First-principles data

PBEsol on rescaled r2SCAN geometries predicts that a free-standing 0.76 nm diameter [2-1-10] nanowire of Pd2Al3 (P-3m1) (12 atoms per unit cell, composition Al7Pd5) (remark: not checked against measurements; partly reconstructed from the ideal cut) has an energy per atom relative to the bulk crystal at 0 K (excess atoms referenced to Pd metal) of 0.969 eV/atom and an E_excess/A_nominal at 0 K (surplus atoms vs. metallic Pd) of 1.86 J m⁻². RPBE//rev-vdW-DF2 predicts that the reaction TiI4(g) + 5 SiH4(g) → TiSi2(s) + 3 SiH3I(g) + 11/2 H2(g) + 1/2 I2(g) (remark: this method missed its lab check, putting depositions too far uphill) has a ZPE-uncorrected reaction energy (electronic energies only) of 1.00 eV, a reaction free energy at 200 °C with each gas at 1 bar of -0.70 eV, a reaction free energy at 300 °C with each gas at 1 bar of -1.02 eV and a reaction free energy at 400 °C with each gas at 1 bar of -1.35 eV. DD-r2SCAN predicts that B on Si's site next to Si on N's site in beta-Si3N4 (P63/m) (on the N site with 3 Si neighbours at a mean 1.73 Å, net spin 0 μB at charge +2 and 1 μB at charge +1) (remark: such values missed their lab check) has a lattice relaxation energy in charge state +2, starting from the relaxed structure of charge state +1 of 1.30 eV, a Huang–Rhys factor in charge state +2, starting from the geometry of charge state +1 of 28, an effective phonon energy ħΩ in charge state +2, along the +2/+1 configuration coordinate of 41 meV, a lattice relaxation energy in charge state +1, starting from the relaxed structure of charge state +2 of 1.68 eV, a Huang–Rhys factor in charge state +1, starting from the geometry of charge state +2 of 36 and an effective phonon energy ħΩ in charge state +1, along the +2/+1 configuration coordinate of 43 meV. RPBE predicts that Ir/Au(111) (single adatom, 1.5% biaxial tensile strain) (remark: not checked against measurements; functionals disagree on its spin) has an adatom migration barrier for hopping in the most favourable direction of 0.130 eV and an activation energy for adatom exchange with a surface atom of 0.387 eV. DFT-PBEsol predicts that a V monomer on Ru(10-10) (remark: the same calculation in r2SCAN+rVV10 missed its lab check on metal adatoms) has an Eb of the adatom relative to the free atom (negative = bound) of -6.084 eV. r2SCAN+rVV10 predicts that GeH4 adsorbed on Si(111), with one CH3 on each top Si atom (coverage 0.87 per nm², intact) (remark: not checked against measurements) has an adsorption energy, negative when adsorption is favourable of -0.15 eV. ωB97X-D3(BJ) predicts that the reactant complex of the gas-phase ligand exchange NbH3Cp2 + Zn(C2H5)2 → NbH2(C2H5)Cp2 + ZnH(C2H5) (spin-zero state) has a scissile Nb–H bond distance of 1.75 Å, a Nb–H Mayer BO (bond cleaved in the reaction) of 0.73, a scissile Zn–C bond distance of 2.00 Å, a Zn–C Mayer BO (bond cleaved in the reaction) of 0.94, a distance between the Nb and C atoms that become bonded in the reaction of 4.23 Å and a Mayer bond order of the Nb–C bond formed in the reaction of 0.00. G0W0@ωB97X-D3(BJ)//ωB97X-D3(BJ) gives gaseous Mo(NtBu)Cl (name: (tert-butylimido)chloromolybdenum) (remark: not checked against measurements) a binding energy of occupied level 7 counted down from the HOMO, degenerate levels counted once of 11.9 eV, a binding energy of occupied level 8 counted down from the HOMO, degenerate levels counted once of 12.7 eV, a binding energy of occupied level 9 counted down from the HOMO, degenerate levels counted once of 13.3 eV, a binding energy of occupied level 10 counted down from the HOMO, degenerate levels counted once of 13.5 eV, a binding energy of occupied level 11 counted down from the HOMO, degenerate levels counted once of 14.3 eV and a binding energy of occupied level 12 counted down from the HOMO, degenerate levels counted once of 15.6 eV.